an isolated pair of neutral Ca and Ir atoms, lowest electronic state found, relative to the separate atoms; scalar-relativistic r2SCAN (remark: not checked against measurements); interaction energy ΔE_int at 0.3 Å: 8766.5 eV; interaction energy ΔE_int at 0.35 Å: 5875.0 eV; interaction energy ΔE_int at 0.4 Å: 4042.0 eV; interaction energy ΔE_int at 0.45 Å: 2842.0 eV; interaction energy ΔE_int at 0.5 Å: 2048.7 eV; interaction energy ΔE_int at 0.6 Å: 1135.9 eV
H3PO4-induced Ge-Ge bond breaking in Ge(GeH3)(OH)2-GeH3 (a germanium cluster model) in water, associative pathway, 3 additional explicit waters, etchant concentration 1 mol/L; ωB97M-V/C-PCM//B3LYP-D4 (remark: this method missed its lab check; ωB97M-V's barriers for Ge and SiGe are far above those from measured etch rates); effective activation Gibbs energy at 25 °C (maximum rise above the lowest preceding minimum, reactants included): 143.9 kJ/mol; log10(k_Eyring/s⁻¹) per bond at 25 °C with 1 mol/L etchant: -12.4
dissociation of aqueous [Ru(H2PO4)(H2O)5]²⁺ into [Ru(HPO4)(H2O)5]⁺ and H⁺, ligand, in any protonation state: phosphate; LC-ωPBE-D3(BJ)/SMD//B3LYP-D4 with no outer waters and a literature proton hydration energy (remark: the same calculation in ωB97M-V/SMD missed its lab check; the method's mean absolute error on like measurements is 4.1 log units); pK_a at 25 °C: -1.5
gaseous Sn(OH)3⁺, singlet, cation of: trihydroxotin; ωB97X-D3(BJ); ZPE correction: 1.102 eV; harmonic wavenumber of the lowest-frequency vibration: 139 cm-1; maximum harmonic vibrational wavenumber: 3813 cm-1
diamond cubic silicon, arsenic in an interstitial position, lowest-energy configuration for each charge state; hybrid DFT (HSE06); relaxation volume in charge state 0: 19.3 Å³; biaxial strain coefficient of the defect formation energy ((001) plane, tensile positive), lowest value over all orientations, charge state 0: -153 meV/%; biaxial strain coefficient of the defect formation energy ((001) plane, tensile positive), highest value over all orientations, charge state 0: -147 meV/%; rate of change of the formation energy with uniaxial-stress tensile strain along [110], q = 0, lowest value over orientations: -159 meV/%; strain sensitivity of the defect formation energy under [110] uniaxial tensile stress, signed maximum over orientations (q = 0): 16 meV/%
monoclinic zirconia [P2_1/c, #14], hydrogen–vacancy defect pair (H(i)–V(Zr)), net charge -3 e; DFT (r2SCAN); Bader charge of one O atom 3.8 Å from the defect center: -1.36 e; Bader charge of one Zr atom 4.0 Å from the defect center: 2.65 e
Si(001)-(2×1):Cl, neutral As atom on Si's site, 2.36 nm² simulation cell; r2SCAN+rVV10 (remark: this method missed its lab check); energy change on moving the atom from the ninth layer to the top layer: 0.81 eV; E_seg(9→2), negative = favourable: -0.08 eV; ΔE_seg (L9 → L3, trough site between dimer rows), <0 favourable: 0.10 eV; energy of the atom in the third layer under a dimer row relative to the ninth layer: -0.07 eV; energy change on moving the atom from the ninth to the fourth layer, between dimer rows: 0.04 eV; segregation energy to the 4th atomic layer from the 9th, under a dimer row (negative = energetically favored): -0.04 eV
dried amorphous SiO2, with strained, exposed Si and 1.4 free OH per nm², C atom (bonded to 3 H and C) of intact adsorbed BuNH2, coverage 0.69 per nm²; r2SCAN ΔSCF on r2SCAN+rVV10 geometries (remark: not checked against measurements; one small patch, and a learned potential made the glass; the surface is metastable, as it has a lower form); core-level C 1s binding-energy shift (relative to C bonded to 3 H and C in gaseous BuNH2): -0.15 eV; initial-state part of the C 1s shift (relative to C bonded to 3 H and C in gaseous BuNH2): 0.62 eV; final-state (screening) part of the C 1s shift (relative to C bonded to 3 H and C in gaseous BuNH2): -0.77 eV
dissociative electron capture by PH2(SiH3) in the gas phase giving PH2 + SiH3⁻; ωB97M-V//ωB97X-D3(BJ) (remark: not checked against measurements); minimum energy thermochemically required for the reaction at 0 K: 1.61 eV
sinoite (disilicon dinitride oxide), nitrogen–fluorine defect pair (N(O)–F(O)), charge 0, Cs symmetry, local vibrational mode: the 2nd highest of 2, in a phonon gap; DFT (r2SCAN) (remark: may lie within the host's longitudinal optical band); kinetic energy fraction of the mode localized on the larger contributor of the 2 Si neighbors at 1.61 Å from the defect N: 0.27; fraction of the mode's kinetic energy on a Si atom 1.61 Å from the defect's N atom (smaller fraction of 2 such atoms): 0.27; mode kinetic energy fraction on the defect N: 0.14
gas-phase reaction ZrEtCl3 → ZrEtCl2 + Cl; CCSD(T)//PBE0-D3(BJ) (remark: not checked against measurements); bond dissociation enthalpy at 298 K: 489.1 kJ/mol
(Lu, Ta)-codoped t-Hf0.5Zr0.5O2 (P42/nmc) with dopants on 12.5% and 12.5% of cation sites, respectively, 0 GPa, Hf12Zr12Lu4Ta4O64 quasirandom supercell, single configuration; r2SCAN+rVV10 (remark: not checked against measurements); average ion-clamped dielectric constant ε∞: 4.90